First-principles data

Ga-doped polar orthorhombic ZrO2 (Pca2₁) with Ga on 12.5% of cation sites and charge-compensating vacancies on 3.12% of O sites, (111) thin film under 0% epitaxial strain, equal biaxial, one Zr28Ga4O62 SQS supercell, single-domain, Cartesian 1 along the longest lattice vector of the polar cell, 3 along +P with fluorite as the zero of polarization by GGA-PBEsol (remark: not checked against measurements; the polar phase is strongly distorted) => stiffness matrix element C11 283 GPa, stiffness matrix element C22 344 GPa, stiffness matrix element C33 353 GPa, stiffness matrix element C23 124 GPa, stiffness matrix element C13 92 GPa, stiffness matrix element C12 127 GPa
o-HfO2 (Pca21) with 6.25 cation % La filled layer by layer into adjacent cation planes stacked along [001] and compensating vacancies at 1.56% of the O positions, 0 GPa, relaxed Hf30La2O63 supercell, single domain, 1-axis on the long axis, 3-axis on the polarization vector as defined from cubic fluorite by r2SCAN+rVV10 (remark: not checked against measurements) => stiffness matrix element C11 377 GPa, stiffness matrix element C22 384 GPa, stiffness matrix element C33 367 GPa, stiffness matrix element C23 126 GPa, stiffness matrix element C13 108 GPa, stiffness matrix element C12 149 GPa
polar o-HfO2 co-doped on the cation sublattice with Ba (6.25%) and Ta (12.5%), fully relaxed (zero stress), one Hf26Ta4Ba2O64 SQS realization, single ferroelectric domain, Voigt axes 1 ∥ long lattice vector and 3 ∥ P counted from fluorite by r²SCAN (remark: not checked against measurements) => stiffness matrix element C11 287 GPa, stiffness matrix element C22 349 GPa, stiffness matrix element C33 338 GPa, stiffness matrix element C23 112 GPa, stiffness matrix element C13 80 GPa, stiffness matrix element C12 109 GPa
Pca2₁ Hf0.5Zr0.5O2:N (3.12% anion-site substitution, 1.56% of O sites vacant for charge compensation), (111) thin film under +2% epitaxial strain, equal biaxial, one Hf16Zr16O61N2 SQS supercell, single-domain, Cartesian 1 along the longest lattice vector of the polar cell, 3 along +P with fluorite as the zero of polarization by r²SCAN (remark: not checked against measurements) => stiffness matrix element C11 280 GPa, stiffness matrix element C22 370 GPa, stiffness matrix element C33 380 GPa, stiffness matrix element C23 113 GPa, stiffness matrix element C13 72 GPa, stiffness matrix element C12 95 GPa
Al- and H-doped o-ZrO2 (Pca2₁), Al on 6.25% of cation sites and H on 3.12% of anion sites, fully relaxed (zero stress), one Zr30Al2O62H2 SQS realization, single ferroelectric domain, Voigt axes 1 ∥ long lattice vector and 3 ∥ P counted from fluorite by DFT-LDA (remark: not checked against measurements) => stiffness matrix element C11 369 GPa, stiffness matrix element C22 372 GPa, stiffness matrix element C33 348 GPa, stiffness matrix element C23 125 GPa, stiffness matrix element C13 120 GPa, stiffness matrix element C12 151 GPa
polar o-ZrO2 co-doped on the cation sublattice with Y (6.25%) and V (6.25%), fully relaxed (zero stress), one Zr28Y2V2O64 SQS realization, single ferroelectric domain, Voigt axes 1 ∥ long lattice vector and 3 ∥ P counted from fluorite by HSE (remark: not checked against measurements; the polar phase is strongly distorted) => stiffness matrix element C11 240 GPa, stiffness matrix element C22 354 GPa, stiffness matrix element C33 386 GPa, stiffness matrix element C23 135 GPa, stiffness matrix element C13 80 GPa, stiffness matrix element C12 107 GPa
polar o-ZrO2 co-doped on the cation sublattice with Ca (6.25%) and Mo (6.25%), fully relaxed (zero stress), one Zr28Ca2Mo2O64 SQS realization, single ferroelectric domain, Voigt axes 1 ∥ long lattice vector and 3 ∥ P counted from fluorite by HSE (remark: not checked against measurements) => stiffness matrix element C11 225 GPa, stiffness matrix element C22 336 GPa, stiffness matrix element C33 349 GPa, stiffness matrix element C23 101 GPa, stiffness matrix element C13 52 GPa, stiffness matrix element C12 72 GPa
ZrO2 in the polar orthorhombic Pca2_1 structure with Y replacing 3.12% and Gd replacing 3.12% of the cations, charge-balanced by vacancies on 1.56% of the O sites, fully relaxed (zero stress), one Zr30YGdO63 SQS realization, single ferroelectric domain, Voigt axes 1 ∥ long lattice vector and 3 ∥ P counted from fluorite by HSE (remark: not checked against measurements) => stiffness matrix element C11 333 GPa, stiffness matrix element C22 385 GPa, stiffness matrix element C33 384 GPa, stiffness matrix element C23 127 GPa, stiffness matrix element C13 100 GPa, stiffness matrix element C12 131 GPa